Simulation summary

Task: estimate the optB86b-vdW result for a (100)-oriented HgLi2Se4Si surface (space group I-42m, No. 121) (14.3 Å slab) (remark: doubtful: it includes the strain energy of another functional's geometry).
Answer: surface energy 0.58 J/m²